crystal & space group & case & theory & remark & result \\
\hline
Ca10(PO4)6S & P-3, #147 & at T = 300 K & r²SCAN & - & median free path (heat carriers) 4.7 nm; median speed (heat carriers) 2.7 km/s; median lifetime (heat carriers) 1.4 ps \\
double perovskite Ba2ErSbO6 & - & at T = 600 K & r²SCAN & - & frequency below which heat is carried in 100 nm grains (50%) 103 cm-1; frequency below which heat is carried in 100 nm grains (90%) 238 cm-1 \\
stillwellite-type PrGeBO5 & P31 & - & r²SCAN & signs depend on the cell's orientation & piezoelectric strain coefficient (d11) 2.1 pC/N; piezoelectric strain coefficient (d14) 2.1 pC/N; piezoelectric strain coefficient (d15) -0.3 pC/N; piezoelectric strain coefficient (d22) 0.2 pC/N; piezoelectric strain coefficient (d31) 0.6 pC/N; piezoelectric strain coefficient (d33) -0.6 pC/N \\
Pb2Bi2Se5 & P-3m1 & holes & HSE06+SOC & - & Seebeck coefficient at 600 K (doping 1e+18 per cm³) 226 μV/K; Seebeck coefficient at 600 K (doping 1e+19 per cm³) 399 μV/K; Seebeck coefficient at 600 K (doping 1e+20 per cm³) 246 μV/K; Seebeck coefficient at 600 K (doping 1e+21 per cm³) 93 μV/K \\
La4NiO8 & Cmmm, #65 & - & r²SCAN+U & - & bulk modulus 136 GPa \\
BaAg2SiSe2S2 & C2, #5 & electrons in the conduction band & r²SCAN+SOC & - & Seebeck coefficient at 900 K (doping 1e+18 per cm³) -495 μV/K; Seebeck coefficient at 900 K (doping 1e+19 per cm³) -304 μV/K; Seebeck coefficient at 900 K (doping 1e+20 per cm³) -150 μV/K \\
ScIrF6 & R-3 & electrons & r²SCAN+SOC & - & Seebeck coefficient at 900 K (doping 1e+18 per cm³) -826 μV/K; Seebeck coefficient at 900 K (doping 1e+19 per cm³) -628 μV/K; Seebeck coefficient at 900 K (doping 1e+20 per cm³) -430 μV/K; Seebeck coefficient at 900 K (doping 1e+21 per cm³) -231 μV/K \\
CdS (cadmium sulfide) & R3m, #160 & electrons in the conduction band & HSE06+SOC & - & Seebeck coefficient at 300 K (doping 1e+18 per cm³) -273 μV/K; Seebeck coefficient at 300 K (doping 1e+19 per cm³) -105 μV/K; Seebeck coefficient at 300 K (doping 1e+20 per cm³) -29 μV/K \\
BaZnF4 (barium zinc fluoride) & Cmc21, #36 & Ba(3d5/2) photoemission peak & HSE06 & - & binding energy from the valence band top 772.46 eV \\
MgHgTe2 & I-42d, #122 & electrons in the conduction band & HSE06+SOC & - & Seebeck coefficient at 600 K (doping 1e+18 per cm³) -322 μV/K; Seebeck coefficient at 600 K (doping 1e+19 per cm³) -146 μV/K; Seebeck coefficient at 600 K (doping 1e+20 per cm³) -47 μV/K \\
CaCo2F6 & P-31m, #162 & - & r²SCAN+U & - & highest phonon frequency 504 cm-1; highest longitudinal phonon frequency at gamma 504 cm-1; mean phonon frequency 261 cm-1; Debye temperature of the mean phonon frequency 501 K; widest phonon gap 0 cm-1; zero point energy 48.5 meV/atom \\
Sr2CuInO3S & P4/nmm, #129 & - & r²SCAN & - & mean electronic permittivity 4.93 \\
NaBr·2H2O & P21/c & holes & HSE06+SOC & The holes are so heavy that they may hop rather than move in bands, which the calculation assumes & Seebeck coefficient at 900 K (doping 1e+18 per cm³) 833 μV/K; Seebeck coefficient at 900 K (doping 1e+19 per cm³) 635 μV/K; Seebeck coefficient at 900 K (doping 1e+20 per cm³) 437 μV/K; Seebeck coefficient at 900 K (doping 1e+21 per cm³) 239 μV/K \\
weberite-type Dy3TaO7 & C2221, #20 & - & r²SCAN & - & strongest Raman line 795 cm-1; strongest Raman line percent of area 22; strongest Raman line efficiency 120 ×10⁻⁹ per cm per sr; total Raman efficiency 550 ×10⁻⁹ per cm per sr; mean electronic permittivity 4.23 \\
double perovskite NaLa2TaO6 & - & holes & r²SCAN+SOC & - & Seebeck coefficient at 900 K (doping 1e+18 per cm³) 843 μV/K; Seebeck coefficient at 900 K (doping 1e+19 per cm³) 645 μV/K; Seebeck coefficient at 900 K (doping 1e+20 per cm³) 446 μV/K; Seebeck coefficient at 900 K (doping 1e+21 per cm³) 248 μV/K \\
MnGeTeO6 & P-31c & at 300 K & r²SCAN+U & - & frequency below which heat is carried in 100 nm grains (50%) 101 cm-1; frequency below which heat is carried in 100 nm grains (90%) 273 cm-1 \\
CoSnF6 & R-3 & - & PBEsol+U & - & static dielectric constant 6 \\
FeSc(AsO4)2 & I-4m2, #119 & - & r²SCAN+U & without LO-TO splitting & highest zone-center phonon frequency 929 cm⁻¹ \\
orthorhombic strontium stannate & Pnma, #62 & Sn(3d) photoemission peak, reference: white tin, in space group 141 & r²SCAN & - & binding energy from the valence band top 484.26 eV; binding energy shift -0.64 eV; initial state part of the shift -2.41 eV; screening part of the shift 1.77 eV \\
Te2SO7 & Pmn21, #31 & - & r²SCAN+rVV10 & - & rms displacement at 298 K (Te, a) 0.082 Å; rms displacement at 298 K (Te, b) 0.089 Å; rms displacement at 298 K (Te, c) 0.091 Å; rms displacement at 298 K (S, a) 0.096 Å; rms displacement at 298 K (S, b) 0.096 Å; rms displacement at 298 K (S, c) 0.093 Å \\
Ga5As2PS3 & Pmm2, #25 & - & r²SCAN & - & powder d 28.8 pm/V; largest d with pump and harmonic polarised alike 40.8 pm/V; Miller ratio 0.100 pm/V \\
V3B4 & Immm, #71 & - & r²SCAN & - & phonon energy below which half of the resistivity at 77 K lies 35 meV \\
Rb4CdV5O15Cl & P4 & - & r²SCAN & signs depend on the cell's orientation & Pockels coefficient (r51) -3.99 pm/V; Pockels coefficient (r13) -2.78 pm/V; Pockels coefficient (r33) -1.37 pm/V; Pockels coefficient (r41) -0.49 pm/V \\
BaMgSiO4 (barium magnesium orthosilicate) & P63, #173 & - & r²SCAN & - & strongest Raman line 864 cm-1; strongest Raman line percent of area 14; strongest Raman line efficiency 15 ×10⁻⁹ per cm per sr; total Raman efficiency 100 ×10⁻⁹ per cm per sr; mean electronic permittivity 2.80 \\